Simulation summary

- the Rh vacancy on Rh/Si-terminated MnP-type RhSi(010), ideal cut: PBEsol + transition-state theory with r²SCAN vibrations (remark: the same calculation in r2SCAN missed its lab check on pure metals' adatoms) log10 of the single-defect diffusivity in the [100] direction in cm² s⁻¹ at 300 °C -9.7, log10 surface mass diffusivity δD [cm³/s], stoichiometric crystal, [100] direction, 100 °C -33.3, log10 surface mass diffusivity δD [cm³/s], stoichiometric crystal, [100] direction, 300 °C -24.4, log10 surface mass diffusivity δD [cm³/s], stoichiometric crystal, [100] direction, 400 °C -21.9
- zirconium trialuminide [I4/mmm], Zr_i, ZrAl3 prototype, tI16: r²SCAN + transition-state theory with r²SCAN vibrations (remark: this method missed its lab check on diffusion in compounds; its lowest form is Zr on Al's site plus Al interstitial; a lower path may exist) log10 of the defect diffusion coefficient along the c axis in cm²/s at 300 °C -38.6
- Al3Ni [Pnma], Al vacancy: RPBE + transition-state theory with r²SCAN vibrations (remark: the same calculation in r2SCAN missed its lab check on diffusion in compounds) log10(D_defect,b / cm² s⁻¹) at 300 °C -6.6
- iridium monosilicide [Pnma], iridium–silicon divacancy: RPBE + transition-state theory with r²SCAN vibrations (remark: the same calculation in r2SCAN missed its lab check on diffusion in compounds; the perfect crystal would probably distort at 0 K; a lower path may exist; the crystal distorts easily, so it may depend on the cell) log10 Dd ∥ a (defect diffusivity in cm²/s, T = 300 °C) -17.1
- lanthanum disilicide [I4_1/amd], La_i: RPBE + transition-state theory with r²SCAN vibrations (remark: the same calculation in r2SCAN missed its lab check on diffusion in compounds; its lowest form is La on Si's site plus Si interstitial; a lower path may exist) log10 of the defect diffusion coefficient along the c axis in cm²/s at 300 °C -13.7
- AlAu [P2_1/m], Al_i, β = 92°: PBEsol + transition-state theory with r²SCAN vibrations (remark: the same calculation in r2SCAN missed its lab check on diffusion in compounds; a lower path may exist) common logarithm of the defect's diffusion coefficient, in cm²·s⁻¹, at 300 °C across (001) -9.6
- nickel monovacancy on the mixed aluminum–nickel termination of CsCl-type NiAl(211), unreconstructed: RPBE + transition-state theory with r²SCAN vibrations (remark: the same calculation in r2SCAN missed its lab check on pure metals' adatoms) log10 of the single-defect diffusivity in the [01-1] direction in cm² s⁻¹ at 300 °C -14.5, log10 surface mass diffusivity δD [cm³/s], stoichiometric crystal, [01-1] direction, 100 °C -33.2, log10 surface mass diffusivity δD [cm³/s], stoichiometric crystal, [01-1] direction, 300 °C -25.0, log10 surface mass diffusivity δD [cm³/s], stoichiometric crystal, [01-1] direction, 400 °C -22.7
- HfAl3 [I4/mmm], V_Al, D0₂₂ phase: r²SCAN + transition-state theory with r²SCAN vibrations (remark: this method missed its lab check on diffusion in compounds) log10 of the defect diffusion coefficient along the c axis in cm²/s at 300 °C -12.1
- niobium disilicide [P6_222], niobium–silicon divacancy: PBEsol + transition-state theory with r²SCAN vibrations (remark: the same calculation in r2SCAN missed its lab check on diffusion in compounds; a lower path may exist) log10 of the defect diffusion coefficient along the c axis in cm²/s at 300 °C -22.3
- the Al adatom on Al/Lu-terminated C15 Al2Lu(110), ideal cut, lowest-energy termination: r²SCAN + transition-state theory with r²SCAN vibrations (remark: this method missed its lab check on pure metals' adatoms; uses lower magnetic states in which it wasn't relaxed; a lower electronic state may exist; this ideal face wouldn't be stable in equilibrium) log10 of the single-defect diffusivity in the [-110] direction in cm² s⁻¹ at 300 °C -16.8
- Lu adatom on Al-terminated L12 Al3Lu(110), unreconstructed surface, lowest-energy termination: PBEsol + transition-state theory with r²SCAN vibrations (remark: the same calculation in r2SCAN missed its lab check on pure metals' adatoms; its lowest form is Lu on Al's site plus Al adatom; a lower path may exist; this ideal face wouldn't be stable in equilibrium) log10 of the single-defect diffusivity in the [001] direction in cm² s⁻¹ at 300 °C -9.7, log10 surface mass diffusivity δD [cm³/s], stoichiometric crystal, [001] direction, 100 °C -32.1, log10 surface mass diffusivity δD [cm³/s], stoichiometric crystal, [001] direction, 300 °C -23.7, log10 surface mass diffusivity δD [cm³/s], stoichiometric crystal, [001] direction, 400 °C -21.4
- pentatungsten trisilicide [I4/mcm], V_W: PBEsol + transition-state theory with r²SCAN vibrations (remark: the same calculation in r2SCAN missed its lab check on diffusion in compounds) log10 of the defect diffusion coefficient along the c axis in cm²/s at 300 °C -25.1